{"formula": "chalcopyrite CuInSe2", "sg": "I-42d, #122", "case": "(1 1 0) surface plane, 6.2 Å thick film", "lab value": "CuInSe2 (chalcopyrite, I-42d): electron affinity 4.6 eV (p-type)", "xc": "LDA", "CBM depth below vacuum [eV]": 4.66}
{"formula": "MgCdTe2", "sg": "R3m, #160", "case": "(11-20) surface plane, 9.2 Å thick film", "xc": "r²SCAN", "CBM depth below vacuum [eV]": 3.47}
{"formula": "Cd2PI", "sg": "R3m, #160", "case": "(11-20) surface plane, 6.5 Å thick film", "xc": "r²SCAN", "CBM depth below vacuum [eV]": 3.60}
{"formula": "KCaCO3F", "sg": "P-6m2, #187", "case": "(11-20) surface plane, 5.2 Å thick film", "xc": "GGA-PBE", "CBM depth below vacuum [eV]": 1.75}
{"formula": "NbAs", "sg": "I4_1md, #109", "case": "(1 0 0) surface plane, 3.4 Å thick film", "xc": "HSE", "CBM depth below vacuum [eV]": 4.77}
{"formula": "TiO2-B", "case": "(0 0 1) surface plane, 12.5 Å thick film", "lab value": "TiO2 (phase not stated): electron affinity 4 eV", "xc": "GGA-PBE", "CBM depth below vacuum [eV]": 4.40}
{"formula": "GeSb2Se2Te2", "sg": "R3m, #160", "case": "nanosheet, 1L nanosheet", "xc": "HSE", "remark": "doubtful", "CBM depth below vacuum [eV]": 4.83}
{"formula": "zinc-blende AlP", "sg": "F-43m", "case": "(110) surface, 3.9 Å film", "xc": "GGA-PBEsol", "CBM depth below vacuum [eV]": 3.85}